Computed values

α-cristobalite SiO2(101) with 4.9 single silanols per nm², band of the O-H stretch of weakly hydrogen-bonded OH bonded to Si (the lower in wavenumber of 2 such; one mode per cell) at the reacting site before the step O-HfI3* + H2S → O-HfI2(SH)* + HI (earlier: HfI4 binds at O-H and loses I as HI), 1.6 nm² cell by r2SCAN+rVV10 (remark: not checked against measurements) -> infrared intensity I⊥ (per cell, field perpendicular to the surface plane) 120 km/mol